Simulation summary

With DFT (r2SCAN), we obtain for Ta4GaSi (P4/mcc) a volume-normalised absorption cross-section of a small spherical particle in water over 400–700 nm of 12 μm²/μm³ and a volume-normalised absorption cross-section of a small spherical particle in water over 700–1350 nm of 4.8 μm²/μm³.

With DFT (r2SCAN), we obtain for Sr2Pd4CuSb3 (P-4m2) a volume-normalised absorption cross-section of a small spherical particle in water over 400–700 nm of 27 μm²/μm³ and a volume-normalised absorption cross-section of a small spherical particle in water over 700–1350 nm of 9.3 μm²/μm³.

Calculations on Ba4Cu3Pd (Pmm2) with DFT (r2SCAN) yield a volume-normalised absorption cross-section of a small spherical particle in water over 400–700 nm of 27 μm²/μm³ and a volume-normalised absorption cross-section of a small spherical particle in water over 700–1350 nm of 8.3 μm²/μm³.

With DFT (r2SCAN), we obtain for Cu2LaSc (R-3m) a volume-normalised absorption cross-section of a small spherical particle in water over 400–700 nm of 22 μm²/μm³ and a volume-normalised absorption cross-section of a small spherical particle in water over 700–1350 nm of 5.7 μm²/μm³.

With DFT (r2SCAN), we obtain for C2PtTa4 (Cmcm) a volume-normalised absorption cross-section of a small spherical particle in water over 400–700 nm of 15 μm²/μm³ and a volume-normalised absorption cross-section of a small spherical particle in water over 700–1350 nm of 4.1 μm²/μm³.

Calculations on CuPdPtSn (I-4m2) with DFT (r2SCAN) yield a volume-normalised absorption cross-section of a small spherical particle in water over 400–700 nm of 20 μm²/μm³ and a volume-normalised absorption cross-section of a small spherical particle in water over 700–1350 nm of 6.4 μm²/μm³.

With r2SCAN+rVV10, we obtain for Ge3Te4 (C2/m) a volume-normalised absorption cross-section of a small spherical particle in water over 400–700 nm of 8.1 μm²/μm³ and a volume-normalised absorption cross-section of a small spherical particle in water over 700–1350 nm of 4.8 μm²/μm³.

With DFT (r2SCAN), we obtain for AlCrO8Pt2 (Immm) a volume-normalised absorption cross-section of a small spherical particle in water over 400–700 nm of 6.9 μm²/μm³ and a volume-normalised absorption cross-section of a small spherical particle in water over 700–1350 nm of 9.0 μm²/μm³.